gas-phase reaction BMe2(CH2SiMe3) → BMe2 + CH2SiMe3 | a collision-limit estimate on PBE0-D3(BJ) (remark: not checked against measurements) | log10 of an upper bound on the high-pressure rate constant in s⁻¹ (200 °C): -26.8 | log10 of an upper bound on the high-pressure rate constant in s⁻¹ (300 °C): -18.5 | log10 of an upper bound on the high-pressure rate constant in s⁻¹ (400 °C): -12.7
amorphous In-Ga mixed oxide with a molar In-to-Ga ratio of 2:1, Ga atom (neighbours O at 1.89, 1.91, 2.02, 2.03, 2.10 and 2.23 Å; nearest metal Ga at 2.99 Å; 2.65 Å from the defect) at interstitial H (charge +1; as a hydroxyl; nearest metals Ga at 2.5 Å, Ga at 2.6 Å, Ga at 2.6 Å, In at 2.8 Å and In at 2.9 Å) | r2SCAN ΔSCF (remark: not checked against measurements; a learned potential made the glass; without the cell's charged background, about 0.2 eV higher per unit of positive charge) | core-level Ga 2p binding-energy shift (relative to its element's mean in the defect-free film): 0.26 eV
Σ5 (310)[001] symmetric tilt grain boundary in CsCl-type IrAl | LAK + Landauer transport (remark: the same calculation in r2SCAN missed its lab check on pure metals' clean boundaries) | specific resistance: 6.54 fΩ m² | mean electron reflection probability: 65.1 % | Landauer conductance per area: 0.09942 ×10¹⁵ S/m²
amorphous InGaZnO4 quenched at 270 K/ps, Ga atom (bonded to 4 O at 1.79 to 1.87 Å), defect-free, quenched sample 4 | HSE06 on r2SCAN geometries (remark: such values missed their lab check; a learned potential made the glass) | quadrupole coupling C_Q of ⁷¹Ga: -18.1 MHz
(101)-oriented alpha-cristobalite SiO2 with 4.9 Q3 Si-OH surface sites per nm², band of the Hf-N stretch of N bonded to two C and Hf (mixed with the torsion of CH3 bonded to C; the 3rd highest in wavenumber of 3 such; 2 modes per cell) at the reacting site after the step O-H* + Hf(NEtMe)4 → O-Hf(NEtMe)3* + HNEtMe, 1.6 nm² cell | r2SCAN+rVV10 (remark: the product may have lower forms; less sure, as it couples to atoms that were held) | share of the named motion in the band: 29 %
Si22C22O33H66 model of organosilicate glass (SiCOH) with a methyl-to-silicon ratio of 1, reaction Si-O + HF → Si-F + H-O of one molecule with one Si-O bond, at one 1.62 Å bond picked as typical, with the attacked Si bonded to 3 O and 1 C, and the leaving O to 2 Si at an angle of 150° to the bond | r2SCAN+rVV10 (remark: this method missed its lab check on reaction energies; the glass is a bond-switching model) | reaction energy (from the free gas and the empty glass, negative if favourable): -0.53 eV
Langmuir–Hinshelwood step Zn(C2H5)2* + MoO2F2* → Zn(C2H5)2F* + MoO2F* on Mo(110) | harmonic transition-state theory on rev-vdW-DF2 (remark: this method missed its lab check on barriers; a lower path, on which other bonds change too, may exist; only an estimate, as no saddle converged) | log10 of the forward rate constant in s⁻¹ (200 °C, per site at unit coverages): 6.8 | log10 of the forward rate constant in s⁻¹ (300 °C, per site at unit coverages): 8.0 | log10 of the forward rate constant in s⁻¹ (400 °C, per site at unit coverages): 8.9
sapphire (alumina), Pt_Al, in the growth that favours it most, with chemical potentials relative to the elements of 0 eV for Pt and -6.62 eV for Al | r2SCAN with HSE06 band edges (remark: not checked against measurements) | formation energy with Fermi level at valence band top (charge +2): -2.07 eV | formation energy with Fermi level at valence band top (charge +1): -1.50 eV | formation energy with Fermi level at valence band top (charge 0): 2.68 eV | formation energy with Fermi level at valence band top (charge -1): 7.57 eV | formation energy with Fermi level at valence band top (charge -2): 13.84 eV | formation energy with Fermi level in mid gap: 2.55 eV
SrTiO3 with the perovskite structure, (110) film at +1% biaxial strain, space group Cc, pseudocubic axes a ≤ b | DFT-LDA (remark: not checked against measurements; omits the quantum motion that keeps real SrTiO3 non-polar) | mean polar displacement of Ti along a: 0.020 Å | mean polar displacement of Ti along b: 0.020 Å | mean polar displacement of Ti along c: 0.052 Å
substrate-free HfO2 film 8 cation layers thick, cut parallel to the (110) plane of the monoclinic P21/c crystal, with 1 × (3 O replaced by 2 N) on each face per 38 Å² cell | r2SCAN+rVV10 (remark: not checked against measurements) | mean cation Bader charge in cation layer 1 (counted from the surface, mean of both faces): 2.45 e | mean cation Bader charge in cation layer 2 (counted from the surface, mean of both faces): 2.57 e | mean cation Bader charge in cation layer 3 (counted from the surface, mean of both faces): 2.64 e | mean cation Bader charge in cation layer 4 (counted from the surface, mean of both faces): 2.65 e
clean (0001) surface of ruthenium, reaction [C3H7O]* + HfCp(NMe2)3 → NMe2* + [C3H7O]Hf(C5H5)(NMe2)2 (HfCp(NMe2)3 = (cyclopentadienyl)tris(dimethylamido)hafnium) at a full inhibitor layer of isopropanol (bound by iPrOH → C3H7O* + ½ H2; 3.8 per nm²), 1.57 nm² cell | rev-vdW-DF2//r2SCAN+rVV10 (remark: not checked against measurements; the separated products may be too high) | reaction energy (from the separated reactants to the separated products): -0.13 eV
isolated system of one neutral bromine atom and one neutral tungsten atom, lowest electronic state found, spin-unrestricted | scalar-relativistic CCSD(T) (remark: unlike r2SCAN's) | net number of unpaired spins (1.8 Å apart): 3
amorphous In-Zn mixed oxide with a molar In-to-Zn ratio of 1:1, O atom (bonded to 3 In and 1 Zn; 3.48 Å from the defect) at an O vacancy (charge +2; the missing O was bonded to 2 In and 2 Zn; nearest metals Zn at 2.1 Å, In at 2.3 Å, In at 2.5 Å, Zn at 3.0 Å and Zn at 3.1 Å) | r²SCAN (remark: such values missed their lab check; a learned potential made the glass; the sign means little, as η is near 1) | quadrupole coupling C_Q of ¹⁷O: 1.70 MHz | field-gradient asymmetry η: 0.97
surface reaction SiCl3N(CH3)2(ads) → SiCl2N(CH3)2(ads) + Cl(ads) on C49-TiSi2(021) with Si termination (lattice parameters a < c < b) | harmonic transition-state theory on RPBE//rev-vdW-DF2 | log10 of the backward rate constant in s⁻¹ (300 °C, per site at unit coverages): -1.4 | log10 of the reaction probability per collision from the gas (300 °C): -19.0
interstitial hydrogen in amorphous indium gallium zinc oxide (In:Ga:Zn = 1:2:1), 171-atom sample no. 1, Fermi level at the conduction band minimum, against ½H2 | r²SCAN (remark: a learned potential made the glass; not checked against measurements) | formation energy at the most stable site (charge +1): -1.04 eV | formation energy at the most stable site (charge -1, counting only the hydride at -1): 0.59 eV
dissociation of adsorbed Ni(CH3N(CH3)CH2C(CH3)O) into Ni* and CH3N(CH3)CH2C(CH3)O* on Ni(111) | harmonic transition-state theory on optB88-vdW//rev-vdW-DF2 (remark: the same calculation in rev-vdW-DF2 missed its lab check on barriers; close to its periodic image, so may depend on the cell's size) | log10 of the forward rate constant in s⁻¹ (200 °C): 3.4 | log10 of the forward rate constant in s⁻¹ (300 °C): 4.7 | log10 of the forward rate constant in s⁻¹ (400 °C): 5.6 | log10 of the backward rate constant in s⁻¹ (300 °C, per site at unit coverages): 9.8